Calculated properties

ZrSSe (#160)
functional: GFN1-xTB (tight binding)
remark: doubtful: it relaxed to a cell whose proportions differ from the given one's by over 8%
lowest optical-branch frequency at the BZ center (negative for an imaginary mode): 103.8 1/cm

RuNiGeSi (P21/m)
functional: PET-OMat-S (machine-learned potential)
compression modulus: 163 GPa